We ran DFT-r2SCAN on C on Ga's site near the interface of SiO2 on the polar faces of GaN (3.7 Å into the GaN from interface 1, the Ga face, (0001), of GaN against SiO2) (remark: one site in one model; shallow levels aren't counted) and found that its thermodynamically stable charge state for EF at the GaN valence band maximum is 1 e and its q (EF at GaN CBM) is 0.00 e.